crystal & symmetry & expt. & method & result \\
\hline
Hg2GeO4 & Fddd & - & r2SCAN+rVV10 & ρ_calc 8.90 g/cm³; decomposition energy (negative if stable) 18 meV atom⁻¹; cohesive energy 3.47 eV per atom \\
LaCCl & C2/m & - & r2SCAN+rVV10 & ρ_calc 4.47 g/cm³; decomposition energy (negative if stable) 33 meV atom⁻¹; cohesive energy 5.96 eV per atom; N(EF) 0.35 per eV per atom \\
Tl2ZnF4 & I4/mmm & - & r²SCAN & ρ_calc 7.79 g/cm³; decomposition energy (negative if stable) -2 meV atom⁻¹; cohesive energy 3.53 eV per atom \\
ErCoGe2 & Cmcm & - & r²SCAN & ρ_calc 9.00 g/cm³; decomposition energy (negative if stable) 24 meV atom⁻¹; N(EF) 0.41 per eV per atom \\
Ba2Ca2GeSbF & I4mm & - & r²SCAN & ρ_calc 4.50 g/cm³; decomposition energy (negative if stable) 3 meV atom⁻¹; cohesive energy 3.91 eV per atom; N(EF) 0.01 per eV per atom \\
CaCd2TeO6 & Pc & - & r²SCAN & ρ_calc 6.40 g/cm³; decomposition energy (negative if stable) 8 meV atom⁻¹; cohesive energy 4.10 eV per atom \\
NdScTe3 & Cmcm & - & r²SCAN & ρ_calc 6.17 g/cm³; N(EF) 0.016 per eV per atom \\
ScAu2Ga & Fm-3m & - & r2SCAN+rVV10 & ρ_calc 12.10 g/cm³; decomposition energy (negative if stable) 56 meV atom⁻¹; cohesive energy 4.35 eV per atom; N(EF) 0.40 per eV per atom \\
LaTiNb8 & P4/nmm & - & GGA-PBE & ρ_calc 7.85 g/cm³; decomposition energy (negative if stable) 44 meV atom⁻¹; cohesive energy 6.50 eV per atom; N(EF) 1.52 per eV per atom \\
SmThNF4 & R-3m & - & GGA-PBEsol & ρ_calc 8.30 g/cm³ \\
LaAuAl & Pnma & - & r²SCAN & ρ_calc 8.67 g/cm³; decomposition energy (negative if stable) 23 meV atom⁻¹; cohesive energy 4.44 eV per atom; N(EF) 0.82 per eV per atom \\
Ba3PbNd8Pd4O20 & Pc & - & r²SCAN & ρ_calc 7.72 g/cm³; decomposition energy (negative if stable) 19 meV atom⁻¹ \\
Th2TcCuSb4 & P-4m2 & - & GGA-PBEsol & ρ_calc 9.85 g/cm³; N(EF) 0.90 per eV per atom \\
LaGaSi & I41md & - & r²SCAN & ρ_calc 5.84 g/cm³; decomposition energy (negative if stable) -12 meV atom⁻¹; cohesive energy 4.62 eV per atom; N(EF) 0.28 per eV per atom \\
Rb2CF6 & P-421m & - & r²SCAN & ρ_calc 3.15 g/cm³; decomposition energy (negative if stable) 23 meV atom⁻¹; cohesive energy 3.97 eV per atom \\
Au3P2 & P6/mmm & - & r²SCAN & ρ_calc 8.10 g/cm³; decomposition energy (negative if stable) 410 meV atom⁻¹; cohesive energy 3.13 eV per atom; N(EF) 0.29 per eV per atom \\
BeNiF6 & R-3 & - & r2SCAN+rVV10 & ρ_calc 4.19 g/cm³; decomposition energy (negative if stable) 52 meV atom⁻¹; cohesive energy 4.04 eV per atom \\
La3Ac & Pm-3m & - & GGA-PBE & ρ_calc 6.87 g/cm³; cohesive energy 4.08 eV per atom; N(EF) 2.12 per eV per atom \\
BaAu2O4 & Cmmm & - & r2SCAN+rVV10 & ρ_calc 8.26 g/cm³; decomposition energy (negative if stable) 113 meV atom⁻¹; cohesive energy 4.18 eV per atom \\
InAlO3 & R3m & - & r²SCAN & ρ_calc 5.80 g/cm³; decomposition energy (negative if stable) 44 meV atom⁻¹; cohesive energy 5.44 eV per atom \\
SrSm2S2F4 & I4/mmm & - & r²SCAN & ρ_calc 5.80 g/cm³; decomposition energy (negative if stable) 20 meV atom⁻¹ \\
ScS2 & Immm & - & GGA-PBE & ρ_calc 3.09 g/cm³; decomposition energy (negative if stable) 114 meV atom⁻¹; cohesive energy 4.91 eV per atom \\
L12 Pt3In & Pm-3m & density 18.33 g/cm³ (yixunite) & r²SCAN & ρ_calc 17.97 g/cm³; decomposition energy (negative if stable) -51 meV atom⁻¹; cohesive energy 5.29 eV per atom; N(EF) 0.78 per eV per atom \\
Zr2AsS2 & R-3m & - & r²SCAN & ρ_calc 4.72 g/cm³; decomposition energy (negative if stable) 62 meV atom⁻¹; cohesive energy 5.59 eV per atom; N(EF) 0.43 per eV per atom \\
BeAlB & F-43m & - & r²SCAN & ρ_calc 2.56 g/cm³; decomposition energy (negative if stable) -31 meV atom⁻¹; cohesive energy 4.61 eV per atom; N(EF) 0.01 per eV per atom \\
KPdGe & P4/nmm & - & r2SCAN+rVV10 & ρ_calc 4.87 g/cm³; decomposition energy (negative if stable) 25 meV atom⁻¹; cohesive energy 3.50 eV per atom; N(EF) 0.33 per eV per atom \\
BaAuSi & P-6m2 & - & GGA-PBE & ρ_calc 7.28 g/cm³; decomposition energy (negative if stable) 41 meV atom⁻¹; cohesive energy 3.76 eV per atom; N(EF) 0.71 per eV per atom \\
Ho3RuPt2 & P4/mmm & - & r²SCAN & ρ_calc 13.63 g/cm³; decomposition energy (negative if stable) 31 meV atom⁻¹; N(EF) 0.40 per eV per atom \\
CsSrSb & P4/nmm & - & r2SCAN+rVV10 & ρ_calc 4.02 g/cm³; decomposition energy (negative if stable) -48 meV atom⁻¹; cohesive energy 2.84 eV per atom \\
BaCa & Pm-3m & - & r2SCAN+rVV10 & ρ_calc 2.76 g/cm³; cohesive energy 2.17 eV per atom; N(EF) 1.744 per eV per atom \\
SrNiO3 & C2/m & - & r2SCAN+U & ρ_calc 5.40 g/cm³; decomposition energy (negative if stable) 12 meV atom⁻¹ \\
CaNiSi & Pnma & - & r²SCAN & ρ_calc 3.68 g/cm³; cohesive energy 4.32 eV per atom; N(EF) 0.492 per eV per atom \\